[HSE06] Si, single vacancy (Va_Si) (remark: In silicon the first supercell misses the pairing of the vacancy's bonds. The larger one starts from its structures, and may miss that too, so +1 can come out stable, which it isn't): (0/-) level relative to the valence band maximum = 0.79 eV, (0/-) level's depth below the conduction band minimum = 0.36 eV
[r²SCAN+rVV10] In2 Mn1 S2 Se2 (C2, no. 5): Mn RMS displacement per axis at 298 K = 0.126 Å, In RMS displacement per axis at 298 K = 0.121 Å, Se RMS displacement per axis at 298 K = 0.119 Å, S RMS displacement per axis at 298 K = 0.121 Å
[r²SCAN + spin-orbit coupling] Ba3Sr3Sb2N2 (P63/mmc), holes (remark: The undoped crystal's own electrons and holes change the coefficient by 10 μV/K or more up to 10¹⁸ per cm³ at 900 K, and the second set's often at heavier doping and lower temperature too. Those values hang on the gap, and on giving electrons and holes the same relaxation time. r2SCAN usually makes a gap too narrow. HSE06 gives these bands a gap of 1.25 eV): peak thermoelectric power factor per relaxation time at room temperature = 5.5 ×10¹⁰ W/(m K² s), peak thermoelectric power factor per relaxation time at 600 K = 13 ×10¹⁰ W/(m K² s)
[r2SCAN] HfNi5 (F-43m), neutral Hf vacancy, Hf-rich (remark: ends as Ni on Hf's site beside a vacancy of Ni): defect formation energy = 5.23 eV
[r²SCAN + spin-orbit coupling] V-Rh-Ir compound V2RhIr (P4/mmm, no. 123): m_L(V) with spins along the c direction = 0.005 μB
[r²SCAN with HSE06 band edges] T-YTaO4 (I41/a), W on Ta's site, in the growth that favours it most: formation energy ΔE_f with the Fermi level at the center of the bandgap = -0.65 eV
[r²SCAN+rVV10] Br3 Hg1 I1 (C2/m, no. 12): V_zz(Hg) = -53.0 ×10²¹ V/m², η of the EFG at Hg = 0.09, unsigned quadrupole coupling constant (QCC) of Hg = 496 MHz, maximum mercury nuclear quadrupole resonance (NQR) frequency = 248 MHz
[r²SCAN+rVV10] francium lithium americium chloride Fr2LiAmCl6 (Fm-3m, no. 225): computed minimum vertical gap between the valence and conduction bands = 0.62 eV